{"compound": "4H-silicon carbide", "space_group": "No. 186", "system": "Fe interstitial (Feᵢ), 4H structure, charge-neutral defects at 1e20 cm⁻³, 2 unpaired spins each, mean over crystal directions", "method": "r2SCAN + T-matrix and Boltzmann transport", "remark": "this method missed its lab check; leaves out scattering by the defect's spin or reorientation; rough, as an atom is too loosely held to be harmonic", "reduction of the lattice thermal conductivity at 300 K [%]": 66, "added thermal resistivity at 300 K [m K/kW]": 4.5}